Computed values

With r2SCAN, we obtain for the B_Si–Mn_i complex in diamond cubic Si (charge +1, C3v symmetry) an average B–Si bond length (4 bonds of the defect B, 64-site supercell, single k-point) of 2.157 Å and a total spin magnetic moment of 5 μ_B.
Calculations on B_C in 4H-SiC [P63mc, hexagonal] (4H polytype, charge -1, C3v symmetry) with RPBE at r2SCAN's lattice yield an average distance between the defect B atom and 4 neighboring Si atoms of 1.907 Å.